Simulation summary

Within PBEsol, hafnium niobium titanium oxide (HfNbTi2O8) (space group Cm, No. 8) (-1.6% (100) biaxial strain) is found to have a ΔE vs. the undeformed cell of 5.612 meV per atom and an average in-plane normal stress (+ tensile, − compressive) of -4.116 GPa.